{"formula": "a-Si3N4 with an areal density of 4.3 per nm² for NH2 and 4.3 per nm² for NH", "case": "reaction [CHO2]* + HfCl4 → Cl* + [CHO2]HfCl3 at a full inhibitor layer of HCOOH (bound by HCOOH + NH2* → CHO2* + NH3; 4.3 per nm²), 1.16 nm² supercell, gas pressure 10 Pa", "xc": "transition-state theory on r²SCAN+rVV10", "remark": "not checked against measurements; its edge-sharing tetrahedra may be unusually reactive; one patch of a glass that a learned potential made; the slab has a lower form; with estimated vibrations", "log10 of the net rate per site in s⁻¹, ignoring competing reactions (150 °C)": -14.7, "log10 of the net rate per site in s⁻¹, ignoring competing reactions (250 °C)": -9.6, "log10 of the net rate per site in s⁻¹, ignoring competing reactions (350 °C)": -6.3}
{"formula": "amorphous Al2O3 with 7.2 OH/nm²", "case": "reaction EtI → I* + C2H5* (EtI = iodoethane), 1.11 nm² supercell, gas pressure 10 Pa", "xc": "transition-state theory on optB88-vdW//r²SCAN+rVV10", "remark": "r2SCAN+rVV10 missed its lab check on sticking probabilities; one patch of a glass that a learned potential made; other bonds change too; the product can fall back, so it assumes a further step that takes 1 s; the slab has a lower form; with estimated vibrations", "log10 of the net rate per site in s⁻¹, ignoring competing reactions (150 °C)": -11.0, "log10 of the net rate per site in s⁻¹, ignoring competing reactions (250 °C)": -11.5, "log10 of the net rate per site in s⁻¹, ignoring competing reactions (350 °C)": -11.9, "log10 of the net rate per site in s⁻¹, ignoring competing reactions (450 °C)": -12.1}
{"formula": "SiOCH, modeled as methylated amorphous SiO2 with 2.8 Si-CH3 and 1.4 OH per nm²", "case": "reaction O-H* + Ru(EtCp)(NC4H4) → O-Ru(EtCp)* + pyrrole (Ru(EtCp)(NC4H4) = (ethylcyclopentadienyl)(pyrrolyl)ruthenium) at a full inhibitor layer of (dimethylamino)trimethylsilane (bound by SiMe3(NMe2) + H* → SiC3H9* + C2H7N; 0.7 per nm²), 1.45 nm² supercell, gas pressure 10 Pa", "xc": "transition-state theory on HSE06-D3(BJ)//r²SCAN+rVV10", "remark": "not checked against measurements; from a constrained structure, not a true saddle; one patch of a glass that a learned potential made; the slab may have a lower form; the true top may be higher; with estimated vibrations", "log10 of the net rate per site in s⁻¹, ignoring competing reactions (150 °C)": -14.1, "log10 of the net rate per site in s⁻¹, ignoring competing reactions (250 °C)": -10.7, "log10 of the net rate per site in s⁻¹, ignoring competing reactions (350 °C)": -8.5}
{"formula": "clean TiN (100) facet", "case": "reaction [C6H13S]* + Ru(tmm)(CO)3 → [C6H13S]Ru(tmm)(CO)2* + CO (Ru(tmm)(CO)3 = tricarbonyl(trimethylenemethane)ruthenium) at a full inhibitor layer of hexanethiol (bound by HexSH → C6H13S* + ½ H2; 5.6 per nm²), 1.78 nm² supercell, gas pressure 10 Pa", "xc": "transition-state theory on optB88-vdW//r²SCAN+rVV10", "remark": "not checked against measurements; from a constrained structure, not a true saddle; its electronic state is in doubt; the final products' energy is unknown; with estimated vibrations", "log10 of the net rate per site in s⁻¹, ignoring competing reactions (150 °C)": -79.5, "log10 of the net rate per site in s⁻¹, ignoring competing reactions (250 °C)": -64.8, "log10 of the net rate per site in s⁻¹, ignoring competing reactions (350 °C)": -54.7}
{"formula": "AlN(0001), with NH2 on three in four of the top Al atoms and NH3 on the rest", "case": "reaction N-H* + MoO2Cl2 → N-MoO2Cl* + HCl, 1.00 nm² cell, gas at 10 Pa", "xc": "transition-state theory on optB88-vdW//r²SCAN+rVV10", "remark": "r2SCAN+rVV10 missed its lab check on sticking probabilities; a higher saddle may lie on the way; a lower path may exist; includes a surface proton's move; other bonds change too; the adsorbed by-product has given its proton to another atom; the polar slab has an unscreened field; the saddle may be that of another motion", "log10 of the net rate per site in s⁻¹, ignoring competing reactions (150 °C)": -1.7, "log10 of the net rate per site in s⁻¹, ignoring competing reactions (250 °C)": -1.7, "log10 of the net rate per site in s⁻¹, ignoring competing reactions (350 °C)": -1.8, "log10 of the net rate per site in s⁻¹, ignoring competing reactions (450 °C)": -1.8}
{"formula": "bare Mo(110) surface", "case": "reaction [C4H9O3P]H* + HfCl4 → [C4H9O3P]HfCl3* + HCl at a full inhibitor layer of butylphosphonic acid (bound by BuPO3H2 → PC4H10O3* + ½ H2; 5.9 per nm²), 1.54 nm² supercell, gas pressure 10 Pa", "xc": "transition-state theory on rev-vdW-DF2//r²SCAN+rVV10", "remark": "not checked against measurements; from a constrained structure, not a true saddle; the final products' energy is unknown; with estimated vibrations", "log10 of the net rate per site in s⁻¹, ignoring competing reactions (150 °C)": -52.4, "log10 of the net rate per site in s⁻¹, ignoring competing reactions (250 °C)": -42.5, "log10 of the net rate per site in s⁻¹, ignoring competing reactions (350 °C)": -35.6}
{"formula": "bare Ru(0001)", "case": "reaction CoCp(CO)2 → Co(C5H5)(CO)* + CO* (CoCp(CO)2 = dicarbonyl(cyclopentadienyl)cobalt) at a full inhibitor layer of aniline (bound by aniline → C6H6N* + ½ H2; 1.9 per nm²), 1.57 nm² cell, gas at 10 Pa", "xc": "transition-state theory on optB88-vdW//r²SCAN+rVV10", "remark": "not checked against measurements; its electronic state is in doubt; the product can fall back, so it assumes a further step that takes 1 s; with estimated vibrations", "log10 of the net rate per site in s⁻¹, ignoring competing reactions (150 °C)": 4.3, "log10 of the net rate per site in s⁻¹, ignoring competing reactions (250 °C)": 4.2, "log10 of the net rate per site in s⁻¹, ignoring competing reactions (350 °C)": 4.1}
{"formula": "bare W(110) surface", "case": "reaction HfCp(NMe2)3 → C11H22HfN3* + H* (by C-H scission; HfCp(NMe2)3 = (cyclopentadienyl)tris(dimethylamido)hafnium) at a full inhibitor layer of ethanol (bound by EtOH → C2H5O* + ½ H2; 6.7 per nm²), less one molecule per cell,, 1.48 nm² supercell, gas pressure 10 Pa", "xc": "transition-state theory on rev-vdW-DF2//r²SCAN+rVV10", "remark": "not checked against measurements; a product has no bond to the surface, and might desorb; assumes that the H is carried off; its electronic state is in doubt; the inhibitors move aside, over an unknown barrier; the reference layer relaxed to a lower form; with estimated vibrations", "log10 of the net rate per site in s⁻¹, ignoring competing reactions (150 °C)": -27.2, "log10 of the net rate per site in s⁻¹, ignoring competing reactions (250 °C)": -23.3, "log10 of the net rate per site in s⁻¹, ignoring competing reactions (350 °C)": -20.7}
{"formula": "amorphous HfO2 with 6.7 OH per nm²", "case": "reaction HfCl4 → HfCl3* + Cl* at a full inhibitor layer of bis(dimethylamino)dimethylsilane (bound by SiMe2(NMe2)2 + H* → SiC4H12N* + C2H7N; 1.7 per nm²), less one molecule per cell,, 1.19 nm² cell, gas at 10 Pa", "xc": "transition-state theory on rev-vdW-DF2//r²SCAN+rVV10", "remark": "not checked against measurements; one patch of a glass that a learned potential made; the product can fall back, so it assumes a further step that takes 1 s; with estimated vibrations", "log10 of the net rate per site in s⁻¹, ignoring competing reactions (150 °C)": -0.8, "log10 of the net rate per site in s⁻¹, ignoring competing reactions (250 °C)": -0.5, "log10 of the net rate per site in s⁻¹, ignoring competing reactions (350 °C)": -0.4}
{"formula": "clean NiAl (110) facet", "case": "reaction HfCl4 → HfCl3* + Cl*, 0.92 nm² supercell, gas pressure 10 Pa", "xc": "transition-state theory on rev-vdW-DF2//r²SCAN+rVV10", "remark": "this method missed its lab check on sticking probabilities; the product can fall back, so it assumes a further step that takes 1 s", "log10 of the net rate per site in s⁻¹, ignoring competing reactions (150 °C)": -4.1, "log10 of the net rate per site in s⁻¹, ignoring competing reactions (250 °C)": -3.8, "log10 of the net rate per site in s⁻¹, ignoring competing reactions (350 °C)": -5.1, "log10 of the net rate per site in s⁻¹, ignoring competing reactions (450 °C)": -6.1}
{"formula": "bare Cu(111) surface", "case": "reaction C11H19O2* + H2O → Hthd + OH* at a full inhibitor layer of 2,2,6,6-tetramethyl-3,5-heptanedione (enol) (bound by Hthd → C11H19O2* + ½ H2; 1.3 per nm²), 1.48 nm² supercell, gas pressure 10 Pa", "xc": "transition-state theory on optB88-vdW//r²SCAN+rVV10", "remark": "r2SCAN+rVV10 missed its lab check on layers' densities and losses; includes a rearrangement of the surface", "log10 of the net rate per site in s⁻¹, ignoring competing reactions (150 °C)": -2.4, "log10 of the net rate per site in s⁻¹, ignoring competing reactions (250 °C)": -0.9, "log10 of the net rate per site in s⁻¹, ignoring competing reactions (350 °C)": 0.1, "log10 of the net rate per site in s⁻¹, ignoring competing reactions (450 °C)": 0.9}
{"formula": "clean (001) surface of C54-TiSi2", "case": "reaction Hf(NEtMe)4 → Hf(NEtMe)3* + NEtMe* (with further changes of bonds; Hf(NEtMe)4 = tetrakis(ethylmethylamido)hafnium), 1.57 nm² supercell, gas pressure 10 Pa", "xc": "transition-state theory on r²SCAN+rVV10", "remark": "this method missed its lab check on sticking probabilities; includes a rearrangement of the surface; other bonds change too; the product can fall back, so it assumes a further step that takes 1 s; the saddle may be that of another motion; the slab has a lower form", "log10 of the net rate per site in s⁻¹, ignoring competing reactions (150 °C)": -1.5, "log10 of the net rate per site in s⁻¹, ignoring competing reactions (250 °C)": -1.1, "log10 of the net rate per site in s⁻¹, ignoring competing reactions (350 °C)": -0.7, "log10 of the net rate per site in s⁻¹, ignoring competing reactions (450 °C)": -0.5}
{"formula": "amorphous Ta2O5 with 4.7 OH/nm²", "case": "reaction C3H9Si* + H2 → C3H10Si + H* at a full inhibitor layer of (dimethylamino)trimethylsilane (bound by SiMe3(NMe2) + H* → SiC3H9* + C2H7N; 3.9 per nm²), 1.27 nm² supercell, gas pressure 10 Pa", "xc": "transition-state theory on ωB97M-V//r²SCAN+rVV10", "remark": "r2SCAN+rVV10 missed its lab check on layers' densities and losses; one patch of a glass that a learned potential made; the loss may only thin the layer; the slab has a lower form; with estimated vibrations", "log10 of the net rate per site in s⁻¹, ignoring competing reactions (150 °C)": -26.8, "log10 of the net rate per site in s⁻¹, ignoring competing reactions (250 °C)": -21.2, "log10 of the net rate per site in s⁻¹, ignoring competing reactions (350 °C)": -17.4, "log10 of the net rate per site in s⁻¹, ignoring competing reactions (450 °C)": -14.7}
{"formula": "Cu2O(100) surface bearing 5.6 bridging OH groups per nm², representing the native oxide of copper", "case": "reaction C2H3O2* + H2O → AcOH + OH* at a full inhibitor layer of acetic acid (bound by AcOH + OH* → C2H3O2* + H2O; 5.6 per nm²), 1.43 nm² supercell, gas pressure 10 Pa", "xc": "transition-state theory on optB88-vdW//r²SCAN+rVV10", "remark": "r2SCAN+rVV10 missed its lab check on layers' densities and losses; the reference surface relaxed to a lower form; the top comes before the co-reactant splits", "log10 of the net rate per site in s⁻¹, ignoring competing reactions (150 °C)": -5.9, "log10 of the net rate per site in s⁻¹, ignoring competing reactions (250 °C)": -4.7, "log10 of the net rate per site in s⁻¹, ignoring competing reactions (350 °C)": -3.9, "log10 of the net rate per site in s⁻¹, ignoring competing reactions (450 °C)": -3.3}
{"formula": "amorphous WO3 with 4.1 OH per nm² (a model of tungsten's native oxide)", "case": "reaction O-H* + MoO2Cl2 → O-MoO2Cl* + HCl at a full inhibitor layer of butanethiol (bound by BuSH + OH* → C4H9S* + H2O; 4.1 per nm²), less one molecule per cell,, 1.46 nm² cell, gas at 10 Pa", "xc": "transition-state theory on ωB97M-V//r²SCAN+rVV10", "remark": "not checked against measurements; one patch of a glass that a learned potential made; with estimated vibrations", "log10 of the net rate per site in s⁻¹, ignoring competing reactions (250 °C)": -5.1, "log10 of the net rate per site in s⁻¹, ignoring competing reactions (400 °C)": -4.1, "log10 of the net rate per site in s⁻¹, ignoring competing reactions (550 °C)": -3.5}
{"formula": "hydroxylated monoclinic ZrO2(-111), with 4.5 bridging OH per nm²", "case": "reaction O-H* + Hf(NO3)4 → O-Hf(NO3)3* + HNO3, 1.33 nm² cell, gas at 10 Pa", "xc": "transition-state theory on ωB97M-V//r²SCAN+rVV10", "remark": "r2SCAN+rVV10 missed its lab check on sticking probabilities; a higher saddle may lie on the way; a lower path may exist; includes a rearrangement of the surface; the adsorbed molecule has a nearly broken bond; the saddle may be that of another motion", "log10 of the net rate per site in s⁻¹, ignoring competing reactions (150 °C)": -13.7, "log10 of the net rate per site in s⁻¹, ignoring competing reactions (250 °C)": -7.5, "log10 of the net rate per site in s⁻¹, ignoring competing reactions (350 °C)": -3.2, "log10 of the net rate per site in s⁻¹, ignoring competing reactions (450 °C)": -0.2}